At the r2SCAN+rVV10 level, SiMe3(OMe) adsorbed on bare Mo(110) (coverage 0.89 per nm², intact) shows a net atoms-in-molecules (Bader) charge on the adsorbate of -0.11 e and a work function change upon adsorption of -1.30 eV.